transition-state theory on rev-vdW-DF2//r2SCAN+rVV10 (no better than guessing on published processes) predicts that the initial uptake of methylsilane with no inhibitor on bare Si(100), with buckled dimers (p(2×2)) versus amorphous Al2O3 with 7.2 OH per nm² (precursor at 10 Pa) (remark: this method missed its lab check on sticking probabilities; first steps on ideal surfaces, not a film's selectivity; one patch of a glass that a learned potential made; the limits are for a further step that takes 1 s or no time; the slab has a lower form; this approach missed its lab check on selectivity; uptake on Al2O3 may be too high; uptake on bare Si may be too low) has a lower limit on log10 of the uptake rate on the bare Si surface normalized to that on Al2O3 at 600 °C of 2.9 and an upper bound on log10 of the ratio of the uptake rate on bare Si to that on Al2O3 at 600 °C of 4.5.

r²SCAN gives a Na_Al center in Y3Al5O12 garnet (Wyckoff 16a site, 6-fold coordinated by O, mean neighbour distance 1.92 Å) a number of unpaired electrons per defect of charge 0 of 0.0.

ωB97M-V//ωB97X-D3(BJ) predicts that the product complex of the gas-phase silylation TiCpCl3 + SiH4 → Ti(SiH3)Cl3 + CpH (singlet) (remark: not checked against measurements) has a ΔH_298 with respect to the isolated reactants of 148.5 kJ/mol.

rev-vdW-DF2 gives a bilayer of H-MoSTe (S-Mo-Te from the bottom) on WSe2 in AbA AcA stacking (site letters run upward, cations lowercase and anions uppercase, layers constrained to equal in-plane lattice constants) (remark: not checked against measurements; sensitive to the choice of valence shells) a relative stacking energy (AbA BaB set to zero) of 75.93 meV per unit cell and an interlayer spacing d (between the facing atomic planes) of 3.649 Å.

r2SCAN+rVV10//rev-vdW-DF2 predicts that CH4 adsorbed on the CH3-precovered (5.3 nm⁻²), Al/Ni-terminated NiAl(110) surface (slab cell with a surface area of 0.94 nm²) (remark: the same calculation in rev-vdW-DF2 missed its lab check on clean surfaces) has a chemisorption or physisorption energy (negative if bound) of -0.17 eV and an adsorption energy relative to that on the clean surface (positive = destabilized) of -0.04 eV.

harmonic transition-state theory on RPBE//rev-vdW-DF2 predicts that C2H5(ads) → C2H4(ads) + H(ads) on Si-terminated NbSi2(10-12) (remark: the barrier may be too low, as DFT didn't follow the whole path) has a log10 k_fwd (s⁻¹) at 200 °C of -3.6, a log10 k_fwd (s⁻¹) at 300 °C of -0.7, a log10 k_fwd (s⁻¹) at 400 °C of 1.3 and a log10(k_rev/s⁻¹) at 300 °C, per site at unit coverages of 2.5.

r2SCAN+rVV10//rev-vdW-DF2 gives CHC_ad on the mixed Ni–Si termination of NiSi(111) already covered by Si adatoms at an areal density of 13.0 nm⁻² (slab cell with a surface area of 1.16 nm²) (remark: the same calculation in rev-vdW-DF2 missed its lab check on clean surfaces) a formation energy relative to CH4(g) and H2(g) of 3.14 eV and an adsorption energy relative to that on the clean surface (positive = destabilized) of -0.07 eV.

LAK predicts that La2C2Cl (No. 15) (crystal structure from r²SCAN, cell edges b, c, a in order of increasing length) has a ρλ (constant λ, from direction-averaged σ) of 40.8 ×10⁻¹⁶ Ω m².

r2SCAN+rVV10 gives fluorinated α-Al2O3(0001), with 15.3 bridging F per nm², after replacing 2.2 O per nm² by 2 F each (1.37 nm² slab cell) (remark: a rebuilt layer, which a real surface needn't reach; from a provisional projection) an average ICOHP of intact back bonds to F and O before modification, for surface Al that bonds to 1 added F of -4.74 eV and a mean back-bond ICOHP after the modification step for surface aluminum bearing 1 added F (intact bonds to fluorine and oxygen only) of -4.95 eV.

rev-vdW-DF2//r2SCAN+rVV10 predicts that the reaction AsH3(g) → AsH2* + H* (dissociative adsorption; AsH2 goes to the Ga atom and H to the As atom) at two bonded surface atoms (bare Ga and bare As) on adsorbate-free Al0.5Ga0.5As(110) (in-plane supercell area 1.36 nm²) (remark: r2SCAN+rVV10 missed its lab check on barriers; one random arrangement of the alloy) has an activation energy from the adsorbed state of 1.17 eV, an apparent barrier referenced to separated reactants of 0.66 eV and an Ea,rev of 1.21 eV.

HISS + one-dimensional multiphonon theory with HSE06 coupling predicts that a P_N center in β-Si3N4 (3-fold Si-coordinated N site, mean distance 1.74 Å, total magnetic moment 0 μB for q = 0 and 1 μB for q = -1) (remark: one charge is never the lowest (negative U); the carrier changes its orbital on the way; such values missed their lab check badly, and real capture can be far faster) has a direct NMP electron capture cross section, 300 K, charge state 0 of 5.3e-16 cm².

r²SCAN gives the 17 O atoms (those within 4 Å of the defect) at an O vacancy holding one H (charge -1; as H on metal; the missing O was bonded to 2 In and 1 Ga; nearest metals Ga at 1.6 Å, In at 1.9 Å, In at 2.3 Å, In at 3.2 Å and Zn at 3.3 Å) in non-crystalline In–Ga–Zn oxide with [In]:[Ga]:[Zn] = 1:2:1 (remark: not checked against measurements; a learned potential made the glass; metals trap two of the electrons, and in HSE06 such forms are almost never as stable as charge +1; without the cell's charged background, about 0.2 eV higher per unit of positive charge) a mean initial-state O 1s core-level shift (CLS) in binding energy vs. the same atoms without the defect of -0.01 eV.

CCSD(T)//ωB97X-D3(BJ) predicts that the gas-phase dissociative ionization e⁻ + ZnCp → Zn + Cp⁺ + 2 e⁻ (remark: not checked against measurements) has a thermodynamic threshold (T = 0 K) of 9.33 eV.

ωB97M-V//ωB97X-D3(BJ) gives the gas-phase dissociation Pd(allyl)(NH2)⁺ → Pd(NH2) + allyl⁺ (remark: not checked against measurements; unsure, as CCSD(T) disagrees) an energy change on dissociation at 0 K of 3.17 eV.

r²SCAN gives an O atom (bonded to 3 In; 3.67 Å from the defect) at an O vacancy (charge +2; the missing O was bonded to 2 In and 1 Ga; nearest metals Ga at 2.4 Å, In at 2.5 Å, In at 2.5 Å, Ga at 3.0 Å and Zn at 3.1 Å) in amorphous-phase InGaZnO4 (remark: such values missed their lab check; a learned potential made the glass) a ¹⁷O quadrupolar coupling constant C_Q of 4.31 MHz and a ηQ of 0.51.

RPBE predicts that BaTiO3 (No. 99) (tetragonal perovskite structure, in tension along [100], other stresses relaxed) (remark: in r2SCAN the structure is unstable, or nearly so, even before it's strained) has a tensile Cauchy stress σ at a strain of 15% of 14.0 GPa, a tensile Cauchy stress σ at a strain of 17.5% of 14.8 GPa, a tensile Cauchy stress σ at a strain of 20% of 15.4 GPa, a tensile Cauchy stress σ at a strain of 22.5% of 15.7 GPa, a tensile Cauchy stress σ at a strain of 25% of 15.8 GPa and a tensile Cauchy stress σ at a strain of 27.5% of 15.7 GPa.

r2SCAN+rVV10 gives a pseudomorphic Al film on the bare W-terminated WC(0001) surface (2 ML film) a Φ of 4.35 eV, a minimum first-layer–substrate W distance of 2.79 Å, a mean Bader charge per first-layer atom of 0.58 e and an absolute Hirshfeld spin moment per atom of the top layer of 0.00 μB.

PBEsol ΔSCF on HSE06 geometries predicts that a Ge atom (bonded to 1 B at 2.07 Å, 2 Si at 2.43 to 2.44 Å and 1 Ge at 2.44 Å; bonded to the added B; 2.0 Å into the Si0.5Ge0.5 from the interface) at a Si dangling bond (backed by two Si and one Ge, a centre of the Pb family) with B in place of the Si (charge -1; spin moment 1 μB; 1.1 Å into the Si0.5Ge0.5 from the interface) in a stack of SiO2-capped Si0.5Ge0.5(001) pseudomorphically strained to silicon (remark: atoms' shifts narrowly missed their lab check; one small model of the interface; the alloy is an ordered stand-in; the mean of any spin-split line) has a Ge 2p binding energy minus its average over interior sites of the Si0.5Ge0.5 without the defect of -0.47 eV.

GGA-PBEsol predicts that Ga-doped rocksalt AlN with 33.3% of the cation sites substituted (unstressed, disorder represented by a single Al32Ga16N48 quasirandom cell) has a cell length a of 4.108 Å.

r2SCAN+rVV10 gives one Cl2 molecule in densified amorphous SiO2 (at one cell's lowest site, centred 2.48 Å from the nearest atom of the undisturbed glass, closest contact Cl to O 2.61 Å) (remark: not checked against measurements; the glass is a bond-switching model; for the intact gas, which may also react with the glass) an E(host + dissolved gas) − E(host) − E(free gas) of 0.30 eV and a change in zero-point energy on dissolution of 0.04 eV.

PBEsol on r2SCAN geometries predicts that an extra Sc atom in amorphous Al2O3 (charge +3, mean over cells) (remark: not checked against measurements; a learned potential made the glass; a lower path may be missing) has an overall barrier to travel 10 Å from the most stable position of 3.77 eV.

r2SCAN+rVV10//rev-vdW-DF2 predicts that the reaction Ir(EtCp)(chd)(g) + 9/2 CH3CH(CH3)OH(g) → Ir(s) + 9/2 CH3C(CH3)O(g) + 13/2 C2H4(g) (chd: 1,3-cyclohexadiene) (remark: this method missed its lab check, putting depositions too far uphill) has an electronic energy of reaction of 4.96 eV, a ΔrG at 200 °C, pi = 1 bar for every gas of -0.60 eV, a ΔrG at 300 °C, pi = 1 bar for every gas of -1.62 eV and a ΔrG at 400 °C, pi = 1 bar for every gas of -2.63 eV.

r2SCAN + transition-state theory predicts that hydrogen interstitial (H_i) in a-In-Ga-Zn-O with In:Ga:Zn = 1:1:4 (156-atom model no. 5) (remark: a learned potential made the glass; the activation energy is too high, to judge by measurements) has a log₁₀(D / cm² s⁻¹) in charge state +1 at 100 °C of -17.8, a log₁₀(D / cm² s⁻¹) in charge state +1 at 200 °C of -14.2, a log₁₀(D / cm² s⁻¹) in charge state +1 at 300 °C of -11.9 and a log₁₀(D / cm² s⁻¹) in charge state +1 at 400 °C of -10.3.

r²SCAN gives an O vacancy near the interface of amorphous Al2O3 on amorphous SiO2 (5.2 Å into the amorphous Al2O3 from interface 1, at a site bonded to 4 Al) (remark: one site in one model; the glass itself may hold the carrier; a nearby site is lower; a lower state of another sort isn't counted; includes a wider rearrangement of the stack; a lower structure may be missing; the same calculation in HSE06 missed its lab check) a (+2/0) charge transition level above the a-Al2O3 VBM of 3.46 eV.